| Compound | Symmetry | Functional | Result |
|---|---|---|---|
| Pt3Cu4Zn | Immm | r²SCAN | d_NN(Cu–Cu) 2.53 Å; shortest Pt–Cu bond length 2.56 Å; shortest Pt–Zn bond length 2.67 Å |
| Hf3InB | Pm-3m | r²SCAN | shortest Hf–B bond length 2.29 Å; shortest Hf–In bond length 3.24 Å |
| Tl2HgNpBr8 | P2/m | r2SCAN+U | shortest Hg–Br bond length 2.46 Å; shortest Np–Br bond length 2.77 Å; shortest Tl–Br bond length 3.21 Å |
| BaCoPuO6 | P-31c | r2SCAN+U | shortest Co–O bond length 1.92 Å; shortest Pu–O bond length 2.00 Å; shortest Ba–O bond length 2.67 Å |
| Ba2YRhO6 | Fm-3m | r²SCAN | shortest Rh–O bond length 1.96 Å; shortest Y–O bond length 2.21 Å; shortest Ba–O bond length 2.95 Å |
| PbYCuTe3 | Cmcm | r2SCAN+rVV10 | shortest Cu–Te bond length 2.63 Å; shortest Y–Te bond length 3.04 Å; shortest Pb–Te bond length 3.27 Å |
| Eu2V2O7 | C2/m | r²SCAN | shortest V–O bond length 1.71 Å; shortest Eu–O bond length 2.40 Å |
| TlBeCrTe3 | P2_1/m | r2SCAN+rVV10 | shortest Be–Te bond length 2.42 Å; shortest Cr–Te bond length 2.71 Å; shortest Tl–Te bond length 3.35 Å |
| C11H4Cl2F3N5O3S4 | P-1 | r2SCAN+rVV10 | shortest C–H bond length 1.08 Å; shortest C–N bond length 1.31 Å; shortest C–F bond length 1.34 Å; d_NN(C–C) 1.38 Å; shortest O–S bond length 1.45 Å; shortest N–S bond length 1.60 Å |
| C14H16AuS6 | P-1 | r2SCAN+rVV10 | shortest C–H bond length 1.09 Å; d_NN(C–C) 1.37 Å; shortest C–S bond length 1.72 Å; shortest Au–S bond length 2.32 Å |
| Na3MnV2Se6 | C2/m | r²SCAN | shortest V–Se bond length 2.52 Å; shortest Mn–Se bond length 2.53 Å; shortest Na–Se bond length 2.92 Å |
| NaBaTaS4 | P21/c | r2SCAN+rVV10 | shortest Ta–S bond length 2.26 Å; shortest Na–S bond length 2.87 Å; shortest Ba–S bond length 3.14 Å |
| Ho2CuGe4O12 | P-1 | r2SCAN+U | shortest Ge–O bond length 1.73 Å; shortest Cu–O bond length 1.96 Å; shortest Ho–O bond length 2.23 Å |
| Ca2Pd3Au | R-3m | r²SCAN | shortest Pd–Au bond length 2.73 Å; shortest Ca–Pd bond length 3.21 Å |
| Ca3Zn4Al7 | C2/m | r²SCAN | shortest Zn–Al bond length 2.57 Å; shortest Ca–Zn bond length 3.07 Å |
| CrPd14As | Amm2 | r²SCAN | shortest Pd–As bond length 2.61 Å; shortest Cr–Pd bond length 2.62 Å; d_NN(Pd–Pd) 2.70 Å |
| Sr2Au4SnGe3 | P-4m2 | r²SCAN | shortest Au–Ge bond length 2.52 Å; shortest Au–Sn bond length 2.76 Å; shortest Sr–Ge bond length 3.43 Å |
| KBe3NiF9 | P-6c2 | r2SCAN+U | shortest Be–F bond length 1.53 Å; shortest Ni–F bond length 2.00 Å; shortest K–F bond length 2.71 Å |
| Cu2CoGa | F-43m | r²SCAN | shortest Cu–Co bond length 2.50 Å; shortest Cu–Ga bond length 2.50 Å |
| Tm3O4Cl | Cmcm | r²SCAN | shortest Tm–O bond length 2.11 Å; shortest Tm–Cl bond length 3.08 Å |
| Nb4Mo2C3As3 | C2/c | r²SCAN | shortest Mo–C bond length 2.17 Å; shortest Nb–C bond length 2.21 Å; shortest Mo–As bond length 2.65 Å |
| Bi2OSF2 | Pmc21 | r2SCAN+rVV10 | shortest Bi–O bond length 2.18 Å; shortest Bi–F bond length 2.43 Å; shortest Bi–S bond length 2.63 Å |
| YCuZnGe2 | I-4m2 | r²SCAN | d_NN(Ge–Ge) 2.47 Å; shortest Cu–Ge bond length 2.48 Å; shortest Zn–Ge bond length 2.48 Å; shortest Y–Ge bond length 3.12 Å |
| CaNiAs | P6_3/mmc | r²SCAN | shortest Ni–As bond length 2.30 Å; shortest Ca–Ni bond length 3.12 Å |
| VWB3 | Cmcm | r²SCAN | d_NN(B–B) 1.72 Å; shortest W–B bond length 2.28 Å; shortest V–B bond length 2.31 Å |
| KYCdBr6 | P-31c | r2SCAN+rVV10 | shortest Cd–Br bond length 2.78 Å; shortest Y–Br bond length 2.80 Å; shortest K–Br bond length 3.23 Å |
| Zr5Nb | P-62m | r²SCAN | d_NN(Zr–Zr) 3.05 Å; shortest Zr–Nb bond length 3.11 Å |
| ScRuPdAl | P4mm | r²SCAN | shortest Ru–Al bond length 2.60 Å; shortest Pd–Al bond length 2.70 Å; shortest Sc–Ru bond length 2.73 Å |
| Na7U5Si4O24 | P-1 | r2SCAN+U | shortest Si–O bond length 1.60 Å; shortest U–O bond length 1.88 Å; shortest Na–O bond length 2.28 Å |
| SrPdNpO6 | P-31c | r²SCAN | shortest Pd–O bond length 2.01 Å; shortest Np–O bond length 2.07 Å; shortest Sr–O bond length 2.52 Å |
| Ca2LaTi2O7 | I4/mmm | r2SCAN+U | shortest Ti–O bond length 1.90 Å; shortest Ca–O bond length 2.23 Å; shortest La–O bond length 2.72 Å |
| La2NpS5 | Pnma | r²SCAN | shortest Np–S bond length 2.71 Å; shortest La–S bond length 2.96 Å |